Calculated properties

We ran TM on In substituting for Mg in MgTaPd6 (P4/mmm) (1 in 4) and found that its DOS near E$_F$ (about ±0.4 eV) is 0.451 states/eV per atom.

When a neutral Rh-on-Mo antisite defect ($\mathrm{Rh_{Mo}}$) (site 1 of 2) in RhIrMo$_2$ (No. 25) (periodic cell with 32 atoms) is calculated with r2SCAN meta-GGA, the DOS near E$_F$ (about ±0.4 eV) is 0.689 states/eV per atom.

When Ni$_3$Fe$_3$Mn (No. 160) is calculated with r²SCAN+rVV10, the DOS near E$_F$ (about ±0.4 eV) is 0.871 states/eV per atom, the spin polarisation near the Fermi level is -62.07 % and the maximum atom-resolved spin moment is 3.361 μ_B.

We ran v2-sregTM on neutral O in an interstitial position ($\mathrm{O_{i}}$) in Ir$_3$W (No. 221) (periodic cell with 32 atoms) and found that its DOS near E$_F$ (about ±0.4 eV) is 0.698 states/eV per atom.

We ran HSE06 hybrid DFT on a neutral vacancy on the Al sublattice ($\mathrm{V_{Al}}$) (site 3 of 3) in Al$_6$Ag (No. 166) (periodic cell with 28 atoms) and found that its DOS near E$_F$ (about ±0.4 eV) is 0.310 states/eV per atom.

We ran r2SCAN meta-GGA on Ru replacing Rh ($\mathrm{Ru_{Rh}}$) (site 1 of 2) in Al$_6$CuNi$_2$Rh$_3$ (No. 12) (1 in every 9 substituted) and found that its DOS near E$_F$ (about ±0.4 eV) is 0.422 states/eV per atom.

We ran r²SCAN+rVV10 on NiIrCu12 (P-1) and found that its DOS near E$_F$ (about ±0.4 eV) is 0.514 states/eV per atom and its NiCu$_6$–IrCu$_6$ mixing energy (C2/m endmembers as reference) is -2.700 meV/atom.

We ran r²SCAN+SOC on Ca substituting for Mg in Mg3Ir2CuIn3 (P-62m) (1 in 9) and found that its DOS near E$_F$ (about ±0.4 eV) is 0.411 states/eV per atom.

We ran TM on Ga substituting for B in BaIr2BP (I4mm) (1 in 5) and found that its DOS near E$_F$ (about ±0.4 eV) is 0.282 states/eV per atom.

When a neutral vacancy on the Ca sublattice ($\mathrm{V_{Ca}}$) in Cu$_4$CaSi$_3$ (No. 123) (periodic cell with 32 atoms) is calculated with HISS, the DOS near E$_F$ (about ±0.4 eV) is 0.310 states/eV per atom.

When In replacing Au ($\mathrm{In_{Au}}$) in AuNb$_3$ (No. 223) (1 in every 8 substituted) is calculated with SG4, the DOS near E$_F$ (about ±0.4 eV) is 1.148 states/eV per atom.

When Mn replacing Ir ($\mathrm{Mn_{Ir}}$) (next to 12 Ir) in NiIr$_7$ (No. 225) (1 in every 28 substituted) is calculated with DFT (PBEsol), the DOS near E$_F$ (about ±0.4 eV) is 1.148 states/eV per atom, the spin polarisation near the Fermi level is 1.92 %, the net magnetic moment of the simulation cell (spin only) is 8.946 μ_B and the maximum atom-resolved spin moment is 1.679 μ_B.

We ran HSE06 hybrid DFT on AlNi$_2$Ti (No. 194) and found that its DOS near E$_F$ (about ±0.4 eV) is 0.502 states/eV per atom.

When Ga$_2$Au$_6$Sr (No. 12) is calculated with DFT (PBEsol), the DOS near E$_F$ (about ±0.4 eV) is 0.344 states/eV per atom.

We ran HSE03 on Ir substituting for Zr in ZrS (P4/nmm) (1 in 16) (remark: doubtful: the cells may differ in a second way, such as a distortion that only some of them made, so their differences needn't come from the stated change) and found that its DOS near E$_F$ (about ±0.4 eV) is 0.434 states/eV per atom.

We ran r²SCAN+SOC on Bi$_3$Zr$_4$ (No. 220) and found that its DOS near E$_F$ (about ±0.4 eV) is 0.737 states/eV per atom.